DFT results

Task: estimate the DFT (r2SCAN) result for (111) cleavage through a layer of substitutional In on Ir sites in iridium (Ir) (Fm-3m, #225) (In areal density 3.91 nm⁻², i.e. 1 per 4 in-plane primitive cells, uncharged cell, interlayer spacing 2.22 Å at the cut) (remark: this method missed its lab check).
Answer: change in relaxed cleavage energy per indium atom (energy of segregation from the crystal to the cleaved surface, negative means embrittlement) -1.56 eV and change in relaxed work of separation ΔW_sep/W_sep,0 relative to the pure crystal -19.4 %

Task: estimate the PBEsol on rescaled r2SCAN geometries result for (0001) cleavage through a layer of substitutional In on Ru sites in ruthenium (Ru) (P63/mmc, #194) (In areal density 3.95 nm⁻², i.e. 1 per 4 in-plane primitive cells, uncharged cell, interlayer spacing 2.13 Å at the cut) (remark: the same calculation in r2SCAN missed its lab check; may be of another magnetic state).
Answer: change in relaxed cleavage energy per indium atom (energy of segregation from the crystal to the cleaved surface, negative means embrittlement) -2.42 eV and change in relaxed work of separation ΔW_sep/W_sep,0 relative to the pure crystal -25.2 %